First-principles data

amorphous In-Ga-Zn oxide (In:Ga:Zn = 3:2:1), O atom (bonded to 1 In and 2 Ga; to 2 In and 2 Ga without the defect; 2.60 Å from the defect) at an O vacancy holding two H (charge 0; as two H on metals; the missing O was bonded to 1 In, 1 Ga and 1 Zn; nearest metals Ga at 1.8 Å, Zn at 1.9 Å, In at 2.2 Å, Ga at 3.2 Å and Ga at 3.5 Å); DFT-r2SCAN (remark: such values missed their lab check; a learned potential made the glass); quadrupole coupling C_Q of ¹⁷O: 4.32 MHz; field-gradient asymmetry η: 0.60
amorphous oxide of Ga and Zn in the atomic ratio 1:2, O atom (bonded to 4 Zn; 3.95 Å from the defect) at interstitial H (charge -1; as a hydroxyl; nearest metals Ga at 2.3 Å, Zn at 2.4 Å, Ga at 2.6 Å, Ga at 2.7 Å and Zn at 2.8 Å); HSE06 on r2SCAN geometries (remark: such values missed their lab check; a learned potential made the glass; it may ionize in a larger cell; metals trap two of the electrons, and in HSE06 such forms are almost never as stable as charge +1); quadrupole coupling C_Q of ¹⁷O: -1.72 MHz
amorphous oxide of In and Ga in the atomic ratio 2:1, O atom (bonded to 3 In and 1 Ga; 2.08 Å from the defect) at an O vacancy holding two H (charge +2; as one H on metal and a hydroxyl; the missing O was bonded to 1 In and 2 Ga; nearest metals Ga at 2.0 Å, Ga at 2.1 Å, In at 2.4 Å, In at 3.0 Å and Ga at 3.7 Å); HSE06 on r2SCAN geometries (remark: such values missed their lab check; a learned potential made the glass); quadrupole coupling C_Q of ¹⁷O: -2.49 MHz
amorphous indium gallium zinc oxide with an atomic ratio of In:Ga:Zn = 2:3:1, O atom (bonded to 1 In and 3 Ga; 2.92 Å from the defect) at an O vacancy (charge 0; the missing O was bonded to 1 In, 1 Ga and 2 Zn; nearest metals Ga at 1.3 Å, Zn at 1.8 Å, Zn at 1.9 Å, In at 2.4 Å and In at 3.3 Å); LAK on r2SCAN geometries (remark: such values missed their lab check; a learned potential made the glass); quadrupole coupling C_Q of ¹⁷O: -2.42 MHz
InGaZnO4 in a low-density amorphous state at 5.24 g/cm³, O atom (bonded to 3 In and 1 Zn; to 2 In and 2 Zn without the defect; 3.03 Å from the defect) at an O vacancy with one H 4.2 Å away (charge -1; as H on metal; the missing O was bonded to 2 In and 1 Zn; the metals nearest to the vacant site are In at 1.6 Å, In at 1.8 Å, Zn at 2.2 Å, Zn at 2.6 Å and In at 3.4 Å); LAK on r2SCAN geometries (remark: such values missed their lab check; a learned potential made the glass; metals trap two of the electrons, and in HSE06 such forms are almost never as stable as charge +1); quadrupole coupling C_Q of ¹⁷O: 2.03 MHz
amorphous In-Zn oxide (In:Zn = 5:1), O atom (bonded to 2 In and 1 Zn; to 3 In and 1 Zn without the defect; 3.16 Å from the defect) at interstitial H (charge -1; as H on metal; nearest metals In at 1.8 Å, Zn at 1.9 Å, In at 2.8 Å, Zn at 2.9 Å and In at 2.9 Å); HSE06 on r2SCAN geometries (remark: such values missed their lab check; a learned potential made the glass; usually not the lowest form at this charge); quadrupole coupling C_Q of ¹⁷O: 3.74 MHz
amorphous Ga2O3, O atom (bonded to 3 Ga; 2.91 Å from the defect) at an O vacancy (charge 0; the missing O was bonded to 3 Ga; nearest metals Ga at 1.6 Å, Ga at 1.7 Å, Ga at 1.8 Å, Ga at 3.2 Å and Ga at 3.4 Å); DFT-r2SCAN (remark: such values missed their lab check; a learned potential made the glass); quadrupole coupling C_Q of ¹⁷O: 5.64 MHz; field-gradient asymmetry η: 0.41
amorphous In-Ga oxide (In:Ga = 1:5), O atom (bonded to 1 In and 2 Ga; 3.00 Å from the defect) at interstitial H (charge -1; as a hydroxyl; nearest metals Ga at 2.4 Å, In at 2.6 Å, Ga at 2.6 Å, Ga at 2.9 Å and In at 3.2 Å); LAK on r2SCAN geometries (remark: such values missed their lab check; a learned potential made the glass; metals trap two of the electrons, and in HSE06 such forms are almost never as stable as charge +1; includes a lasting rearrangement of the glass); quadrupole coupling C_Q of ¹⁷O: 5.06 MHz
amorphous oxide of In and Zn in the atomic ratio 2:1, O atom (bonded to 3 In and 1 Zn at 1.91 to 2.33 Å), defect-free, quenched sample 6; DFT-r2SCAN (remark: such values missed their lab check; a learned potential made the glass); quadrupole coupling C_Q of ¹⁷O: 2.90 MHz; field-gradient asymmetry η: 0.70
amorphous indium gallium zinc oxide with an atomic ratio of In:Ga:Zn = 1:4:1, O atom (bonded to 2 Ga and 1 Zn; 3.26 Å from the defect) at interstitial H (charge +1; as a hydroxyl; nearest metals Ga at 2.4 Å, In at 2.7 Å, Ga at 3.0 Å, Zn at 3.1 Å and Ga at 3.4 Å); LAK on r2SCAN geometries (remark: such values missed their lab check; a learned potential made the glass); quadrupole coupling C_Q of ¹⁷O: 4.41 MHz
amorphous oxide of In and Zn in the atomic ratio 1:1, O atom (bonded to 2 In and 2 Zn; 2.68 Å from the defect) at an O vacancy holding two H (charge +2; as one H on metal and a hydroxyl; the missing O was bonded to 2 In and 2 Zn; nearest metals Zn at 1.9 Å, In at 2.1 Å, Zn at 2.6 Å, In at 3.0 Å and In at 3.6 Å); HSE06 on r2SCAN geometries (remark: such values missed their lab check; a learned potential made the glass); quadrupole coupling C_Q of ¹⁷O: 2.18 MHz
amorphous oxide of In and Ga in the atomic ratio 3:1, O atom (bonded to 2 In and 2 Ga at 1.90 to 2.33 Å), defect-free, quenched sample 5; HSE06 on r2SCAN geometries (remark: such values missed their lab check; a learned potential made the glass); quadrupole coupling C_Q of ¹⁷O: -2.45 MHz
amorphous oxide of In and Zn in the atomic ratio 1:2, O atom (bonded to 2 In and 3 Zn at 2.11 to 2.21 Å), defect-free, quenched sample 3; DFT-r2SCAN (remark: such values missed their lab check; a learned potential made the glass); quadrupole coupling C_Q of ¹⁷O: -1.70 MHz; field-gradient asymmetry η: 0.59
amorphous oxide of Ga and Zn in the atomic ratio 2:1, O atom (bonded to 2 Ga and 2 Zn at 1.88 to 2.16 Å), defect-free, quenched sample 5; DFT-r2SCAN (remark: such values missed their lab check; a learned potential made the glass); quadrupole coupling C_Q of ¹⁷O: 3.63 MHz; field-gradient asymmetry η: 0.83
amorphous indium gallium zinc oxide with an atomic ratio of In:Ga:Zn = 2:1:1, O atom (bonded to 1 In, 2 Ga and 1 Zn; 2.93 Å from the defect) at an O vacancy with one H 2.1 Å away (charge -1; as H on metal; the missing O was bonded to 2 Ga and 1 Zn; the metals nearest to the vacant site are Ga at 1.6 Å, Zn at 1.9 Å, Ga at 1.9 Å, Ga at 2.7 Å and Zn at 3.4 Å); HSE06 on r2SCAN geometries (remark: such values missed their lab check; a learned potential made the glass; it may ionize in a larger cell; metals trap two of the electrons, and in HSE06 such forms are almost never as stable as charge +1); quadrupole coupling C_Q of ¹⁷O: 2.03 MHz
amorphous indium gallium zinc oxide with an atomic ratio of In:Ga:Zn = 2:1:3, O atom (bonded to 2 In and 1 Ga at 1.92 to 2.11 Å), defect-free, quenched sample 7; HSE06 on r2SCAN geometries (remark: such values missed their lab check; a learned potential made the glass); quadrupole coupling C_Q of ¹⁷O: 6.33 MHz
amorphous indium gallium zinc oxide with an atomic ratio of In:Ga:Zn = 1:3:6, O atom (bonded to 1 Ga and 2 Zn at 1.84 to 1.94 Å), defect-free, quenched sample 7; DFT-r2SCAN (remark: such values missed their lab check; a learned potential made the glass); quadrupole coupling C_Q of ¹⁷O: 3.16 MHz; field-gradient asymmetry η: 0.39
amorphous oxide of Ga and Zn in the atomic ratio 1:1, O atom (bonded to 2 Ga and 1 Zn at 1.84 to 1.98 Å), defect-free, quenched sample 3; HSE06 on r2SCAN geometries (remark: such values missed their lab check; a learned potential made the glass); quadrupole coupling C_Q of ¹⁷O: 4.57 MHz
amorphous oxide of In and Zn in the atomic ratio 1:5, O atom (bonded to 1 In and 3 Zn; 2.31 Å from the defect) at an O vacancy with one H 2.3 Å away (charge -1; as H on metal; the missing O was bonded to 1 In and 4 Zn; the metals nearest to the vacant site are Zn at 1.5 Å, Zn at 1.7 Å, Zn at 2.0 Å, Zn at 2.4 Å and In at 2.4 Å); LAK on r2SCAN geometries (remark: such values missed their lab check; a learned potential made the glass; it may ionize in a larger cell; metals trap two of the electrons, and in HSE06 such forms are almost never as stable as charge +1); quadrupole coupling C_Q of ¹⁷O: 2.28 MHz
amorphous indium gallium zinc oxide with an atomic ratio of In:Ga:Zn = 1:1:2, O atom (bonded to 2 Ga and 1 Zn; 3.18 Å from the defect) at an O vacancy holding one H (charge +1; as H on metal; the missing O was bonded to 2 Ga and 1 Zn; nearest metals Ga at 1.7 Å, Zn at 2.1 Å, Ga at 2.4 Å, Zn at 3.5 Å and Zn at 3.6 Å); HSE06 on r2SCAN geometries (remark: such values missed their lab check; a learned potential made the glass); quadrupole coupling C_Q of ¹⁷O: 5.65 MHz
amorphous oxide of In and Ga in the atomic ratio 1:1, O atom (bonded to 2 In and 1 Ga; 2.82 Å from the defect) at interstitial H (charge -1; as a hydroxyl; nearest metals Ga at 2.4 Å, In at 2.5 Å, In at 2.6 Å, Ga at 2.6 Å and Ga at 2.8 Å); DFT-r2SCAN (remark: such values missed their lab check; a learned potential made the glass; it may ionize in a larger cell; metals trap two of the electrons, and in HSE06 such forms are almost never as stable as charge +1; includes a lasting rearrangement of the glass); quadrupole coupling C_Q of ¹⁷O: 5.32 MHz; field-gradient asymmetry η: 0.46
amorphous indium gallium zinc oxide with an atomic ratio of In:Ga:Zn = 2:1:2, O atom (bonded to 1 In, 1 Ga and 2 Zn; 3.71 Å from the defect) at an O vacancy holding one H (charge +1; as H on metal; the missing O was bonded to 2 In and 1 Zn; nearest metals In at 2.0 Å, Zn at 2.1 Å, In at 2.1 Å, Zn at 2.9 Å and Ga at 3.6 Å); LAK on r2SCAN geometries (remark: such values missed their lab check; a learned potential made the glass); quadrupole coupling C_Q of ¹⁷O: -1.10 MHz